DFT results

We ran r2SCAN on Sc5CoIr4 (P4/mmm) and found that its ε_2^inter(0.5 eV) is 55, its ε_2^inter(0.75 eV) is 55, its ε_2^inter(1 eV) is 60, its ε_2^inter(1.25 eV) is 39, its ε_2^inter(1.5 eV) is 30 and its ε_2^inter(2 eV) is 13. We ran r2SCAN on V3Mo2Fe (P4/mmm) and found that its ε_2^inter(0.5 eV) is 114, its ε_2^inter(0.75 eV) is 83, its ε_2^inter(1 eV) is 58, its ε_2^inter(1.25 eV) is 50, its ε_2^inter(1.5 eV) is 36 and its ε_2^inter(2 eV) is 30. We ran r2SCAN on Y2RhAl (P21/m) and found that its ε_2^inter(0.5 eV) is 67, its ε_2^inter(0.75 eV) is 58, its ε_2^inter(1 eV) is 46, its ε_2^inter(1.25 eV) is 33, its ε_2^inter(1.5 eV) is 27 and its ε_2^inter(2 eV) is 13. When Hf3ZrPt2 (P4mm) is calculated with r2SCAN, the ε_2^inter(3 eV) is 16 and the ε_2^inter(5 eV) is 12. We ran r2SCAN on Ti4RhCu (P4/mmm) and found that its ε_2^inter(0.5 eV) is 54, its ε_2^inter(0.75 eV) is 56, its ε_2^inter(1 eV) is 45, its ε_2^inter(1.25 eV) is 34, its ε_2^inter(1.5 eV) is 30 and its ε_2^inter(2 eV) is 31. When ZrPd2Bi (P4/mmm) is calculated with r2SCAN, the ε_2^inter(3 eV) is 20 and the ε_2^inter(5 eV) is 10. When La2Tc2Br (P63/mmc) is calculated with r2SCAN+rVV10, the ε_2^inter(0.5 eV) is 14, the ε_2^inter(0.75 eV) is 27, the ε_2^inter(1 eV) is 25, the ε_2^inter(1.25 eV) is 16, the ε_2^inter(1.5 eV) is 20 and the ε_2^inter(2 eV) is 14. We ran r2SCAN on Hf2RuAu3 (P4mm) and found that its ε_2^inter(0.5 eV) is 14, its ε_2^inter(0.75 eV) is 24, its ε_2^inter(1 eV) is 23, its ε_2^inter(1.25 eV) is 24, its ε_2^inter(1.5 eV) is 16 and its ε_2^inter(2 eV) is 16. We ran r2SCAN on Fe3Sb (Fm-3m) and found that its ε_2^inter(0.5 eV) is 33, its ε_2^inter(0.75 eV) is 7.7, its ε_2^inter(1 eV) is 3.3, its ε_2^inter(1.25 eV) is 11, its ε_2^inter(1.5 eV) is 25 and its ε_2^inter(2 eV) is 22. We ran r2SCAN on MgAg2Au6 (C2/m) and found that its ε_2^inter(3 eV) is 5.4 and its ε_2^inter(5 eV) is 4.2. We ran r2SCAN on NbPdZn (Cmcm) and found that its ε_2^inter(0.5 eV) is 70, its ε_2^inter(0.75 eV) is 51, its ε_2^inter(1 eV) is 49, its ε_2^inter(1.25 eV) is 39, its ε_2^inter(1.5 eV) is 34 and its ε_2^inter(2 eV) is 20. When ZrTi3N4 (Pm-3m) is calculated with r2SCAN, the ε_2^inter(3 eV) is 1.7 and the ε_2^inter(5 eV) is 7.1. We ran r2SCAN on LaNi2Sn2 (P4/nmm) and found that its ε_2^inter(0.5 eV) is 55, its ε_2^inter(0.75 eV) is 30, its ε_2^inter(1 eV) is 23, its ε_2^inter(1.25 eV) is 16, its ε_2^inter(1.5 eV) is 15 and its ε_2^inter(2 eV) is 13. When Y2PtAl3 (R-3m) is calculated with r2SCAN, the ε_2^inter(3 eV) is 9.0 and the ε_2^inter(5 eV) is 11. When W3Mn (Pm-3n) is calculated with r2SCAN, the ε_2^inter(0.5 eV) is 142, the ε_2^inter(0.75 eV) is 76, the ε_2^inter(1 eV) is 53, the ε_2^inter(1.25 eV) is 57, the ε_2^inter(1.5 eV) is 45 and the ε_2^inter(2 eV) is 33. When TiNiB4 (P6/mmm) is calculated with r2SCAN, the ε_2^inter(0.5 eV) is 72, the ε_2^inter(0.75 eV) is 50, the ε_2^inter(1 eV) is 37, the ε_2^inter(1.25 eV) is 28, the ε_2^inter(1.5 eV) is 22 and the ε_2^inter(2 eV) is 17. We ran r2SCAN on Zr2NbRu5Si2 (P4/mbm) and found that its ε_2^inter(0.5 eV) is 23, its ε_2^inter(0.75 eV) is 14, its ε_2^inter(1 eV) is 15, its ε_2^inter(1.25 eV) is 16, its ε_2^inter(1.5 eV) is 19 and its ε_2^inter(2 eV) is 28. When Ba2CaB18 (P4/mmm) is calculated with r2SCAN, the ε_2^inter(0.5 eV) is 0.01, the ε_2^inter(0.75 eV) is 0.01, the ε_2^inter(1 eV) is 0.03, the ε_2^inter(1.25 eV) is 0.06, the ε_2^inter(1.5 eV) is 0.11 and the ε_2^inter(2 eV) is 1.3. When Pd8Al2Se (C2/m) is calculated with r2SCAN, the ε_2^inter(3 eV) is 12 and the ε_2^inter(5 eV) is 5.6. When ScPd8 (I4/mmm) is calculated with r2SCAN, the ε_2^inter(0.5 eV) is 61, the ε_2^inter(0.75 eV) is 49, the ε_2^inter(1 eV) is 43, the ε_2^inter(1.25 eV) is 34, the ε_2^inter(1.5 eV) is 26 and the ε_2^inter(2 eV) is 17. We ran r2SCAN on Sc3PdIn3Ge2 (P-62m) and found that its ε_2^inter(3 eV) is 18 and its ε_2^inter(5 eV) is 8.4. We ran r2SCAN+rVV10 on Zr2Te (C2/m) and found that its ε_2^inter(3 eV) is 12 and its ε_2^inter(5 eV) is 8.8. When MgNiAu2 (P4/mmm) is calculated with r2SCAN, the ε_2^inter(3 eV) is 13 and the ε_2^inter(5 eV) is 5.0. We ran r2SCAN on Rh4GaGe3 (R3) and found that its ε_2^inter(0.5 eV) is 29, its ε_2^inter(0.75 eV) is 29, its ε_2^inter(1 eV) is 16, its ε_2^inter(1.25 eV) is 12, its ε_2^inter(1.5 eV) is 12 and its ε_2^inter(2 eV) is 20.